[vdW-DF] SrCo3AlGa (space group P63/mmc) (remark: doubtful: it includes the strain energy of another functional's geometry): energy of mixing from SrCo3Ga2 and SrCo3Al2 in the P6/mmm structure = 1.222 meV/atom